{"compound": "cubic Y2O3", "space_group": "Ia-3", "system": "Ca on Y's site next to interstitial H, charge -1, spin 1/2, on the Y site with 6 O at a mean 2.28 Å, about C1 symmetry, nucleus: H with 1 O at 2.09 Å and 4 Y at 2.32 to 2.58 Å, part of the defect and with the most spin", "method": "DD-PBE0 on HSE06 geometries", "remark": "this charge is never the stable one", "isotropic component of the ¹H hyperfine tensor [MHz]": 1059, "¹H anisotropic hyperfine constant b (A∥ = a + 2b) [MHz]": -1.76, "local spin population from Voronoi analysis [electrons]": 0.585}
{"compound": "2H-AlN", "system": "H_i–Ti_Al center, charge -2, spin 1, about Cs symmetry, nucleus: H with 1 Ti at 1.76 Å and 2 Al at 1.78 Å, part of the defect, 1.76 Å from the atom with the most spin", "method": "HSE06", "isotropic component of the ¹H hyperfine tensor [MHz]": -17.1, "¹H anisotropic hyperfine constant b (A∥ = a + 2b) [MHz]": 9.40, "local spin population from Voronoi analysis [electrons]": 0.101, "spin-up minus spin-down s occupation in the atom's PAW sphere [electrons]": -0.008, "net p-electron spin within the atom's projector augmented-wave sphere [electrons]": 0.003}
{"compound": "zircon-type ZrSiO4", "system": "H_i–F_O center, charge +1, spin 1/2, about C1 symmetry, nucleus: H with 1 O at 0.99 Å, part of the defect, 2.83 Å from the atom with the most spin", "method": "r2SCAN on HSE06 geometries", "remark": "this charge is never the stable one", "isotropic component of the ¹H hyperfine tensor [MHz]": 8.56, "¹H anisotropic hyperfine constant b (A∥ = a + 2b) [MHz]": 2.48, "local spin population from Voronoi analysis [electrons]": 0.006}